DFT results

[RPBE] ordered Mg0.5Zn0.5O (space group P3m1), copper-on-zinc substitution (Cu(Zn)) (site 1 of 2), 12.5% Cu-doped: net magnetic moment of the simulation cell (spin only) = 1 μ_B, largest local magnetic moment (spin contribution) = 0.570 μ_B
[GGA-PBE] Sc3In2N5 (space group C2/m), neutral Sc vacancy (site 1 of 2), 30-atom cell (remark: doubtful: the moment doesn't fit the electron count, so bands are partly filled on this k-mesh): net magnetic moment of the simulation cell (spin only) = 0.530 μ_B, largest local magnetic moment (spin contribution) = 0.055 μ_B
[PBE+D3(BJ)] ordered LiGa0.5Al0.5Te2 (space group I-4), neutral lithium-on-gallium antisite defect (Li(Ga)), 32-atom supercell (remark: doubtful: the moment doesn't fit the electron count, so bands are partly filled on this k-mesh): net magnetic moment of the simulation cell (spin only) = 1.308 μ_B, largest local magnetic moment (spin contribution) = 0.197 μ_B
[vdW-DF] Li5CuCl6 (space group P3m1), neutral chlorine-site vacancy (V(Cl)) (site 4 of 6), 36-atom supercell: net magnetic moment of the simulation cell (spin only) = 1 μ_B, largest local magnetic moment (spin contribution) = 0.397 μ_B
[GGA-PBEsol] CsKMnH6 (space group F-43m), neutral K vacancy, 36-atom cell: net magnetic moment of the simulation cell (spin only) = 11 μ_B, largest local magnetic moment (spin contribution) = 2.624 μ_B
[r2SCAN+D4] beta-Si3N4 (space group P63/m), Sb substituting for Si, 1 in 18: net magnetic moment of the simulation cell (spin only) = 1 μ_B, largest local magnetic moment (spin contribution) = 0.166 μ_B
[GGA-PBEsol] naquite (FeSi), cobalt-on-iron substitution (Co(Fe)), 12.5% Co-doped: net magnetic moment of the simulation cell (spin only) = 1.003 μ_B, largest local magnetic moment (spin contribution) = 0.202 μ_B
[HSE03] ordered Mg0.4Hg0.6S0.2Te0.8 (space group Cm), neutral magnesium-site vacancy (V(Mg)) (next to 4 Te), 30-atom supercell: net magnetic moment of the simulation cell (spin only) = 1.998 μ_B, largest local magnetic moment (spin contribution) = 0.177 μ_B
[HSEsol] MoSe2 (space group P63/mmc), Fe substituting for Mo, under -3% of biaxial strain in the (0001) plane, 1 in 8 (remark: doubtful): net magnetic moment of the simulation cell (spin only) = 2 μ_B
[LDA] ordered Zr0.25Ti0.75O2 (space group C222), neutral oxygen-site vacancy (V(O)) (site 1 of 3), 36-atom supercell (remark: doubtful): net magnetic moment of the simulation cell (spin only) = 0.279 μ_B, largest local magnetic moment (spin contribution) = 0.109 μ_B
[GGA-PBEsol] SnC (space group P6_3mc), vanadium-on-tin substitution (site 2 of 2), 6.25% V doping, +0.8% biaxial strain in the (0001) plane: net magnetic moment of the simulation cell (spin only) = 1 μ_B, largest local magnetic moment (spin contribution) = 0.884 μ_B
[r²SCAN] Ruddlesden–Popper K2NiF4, chromium-on-nickel substitution (Cr(Ni)), 1 of 4 replaced: net magnetic moment of the simulation cell (spin only) = 1.915 μ_B, largest local magnetic moment (spin contribution) = 3.237 μ_B
[GGA-PBE] Pb3ZrTi2O9 (space group Cmm2), Sb substituting for Ti, 1 in 4: net magnetic moment of the simulation cell (spin only) = 1 μ_B, largest local magnetic moment (spin contribution) = 0.102 μ_B
[GGA-PBE] ordered Ga3.5Al0.5NP3 (space group Cm), silicon-on-nitrogen substitution (Si(N)) (next to 3 Al and 1 Ga), 1 of 6 replaced (remark: doubtful: the moment doesn't fit the electron count, so bands are partly filled on this k-mesh): net magnetic moment of the simulation cell (spin only) = 0.875 μ_B, largest local magnetic moment (spin contribution) = 0.133 μ_B
[GGA-PBEsol] LiBr (space group I4/mmm), neutral bromine-site vacancy (V(Br)), (001)-oriented, in-plane biaxial strain of +2%, supercell size 32 atoms: net magnetic moment of the simulation cell (spin only) = 1 μ_B, largest local magnetic moment (spin contribution) = 0.019 μ_B
[LDA] InGaAlAs3 (space group P3m1), silicon-on-gallium substitution (Si(Ga)), 1 of 4 replaced (remark: doubtful): net magnetic moment of the simulation cell (spin only) = 0.210 μ_B, largest local magnetic moment (spin contribution) = 0.023 μ_B
[HSE06+D3(BJ)] Hg3Zn3S5Se (space group #156), boron dopant on a zinc site (site 3 of 3), 1 out of 9 (remark: doubtful): net magnetic moment of the simulation cell (spin only) = 0.000 μ_B, largest local magnetic moment (spin contribution) = 0.000 μ_B
[GGA-PBEsol] RbMgH3 (space group Pm-3m), Ba substituting for Rb, 1 in 8 (remark: doubtful): net magnetic moment of the simulation cell (spin only) = 0.424 μ_B, largest local magnetic moment (spin contribution) = 0.014 μ_B
[LDA] ZrPtSi (space group F-43m), neutral lithium interstitial (Li(i)), 24-atom supercell (remark: doubtful): net magnetic moment of the simulation cell (spin only) = 0.002 μ_B, largest local magnetic moment (spin contribution) = 0.000 μ_B
[r²SCAN] Cd2HgSTe2 (space group P3m1), bismuth-on-tellurium substitution (Bi(Te)) (next to 1 Cd and 3 Hg), 1 of 8 replaced (remark: doubtful: the moment doesn't fit the electron count, so bands are partly filled on this k-mesh): net magnetic moment of the simulation cell (spin only) = 0.555 μ_B, largest local magnetic moment (spin contribution) = 0.126 μ_B
[r²SCAN] LaTeCl (space group P4/nmm), barium-on-lanthanum substitution (Ba(La)), 25% Ba-doped (remark: doubtful: the moment doesn't fit the electron count, so bands are partly filled on this k-mesh): net magnetic moment of the simulation cell (spin only) = 0.531 μ_B, largest local magnetic moment (spin contribution) = 0.122 μ_B
[LDA] ordered Ga1.5Al0.5O3 (space group Cm), nitrogen-on-oxygen substitution (N(O)) (site 3 of 6), 16.7% N-doped (remark: doubtful): net magnetic moment of the simulation cell (spin only) = 0.997 μ_B, largest local magnetic moment (spin contribution) = 0.462 μ_B
[GGA-PBE] Ba2TiO4 (space group I4/mmm), neutral barium-site vacancy (V(Ba)), 35-atom supercell: net magnetic moment of the simulation cell (spin only) = 2 μ_B, largest local magnetic moment (spin contribution) = 0.147 μ_B
[GGA-PBE] LiAlH4 (space group Cmm2), neutral aluminum-site vacancy (V(Al)), (110)-oriented, in-plane biaxial strain of +0.75%, supercell size 48 atoms: net magnetic moment of the simulation cell (spin only) = 3 μ_B, largest local magnetic moment (spin contribution) = 0.514 μ_B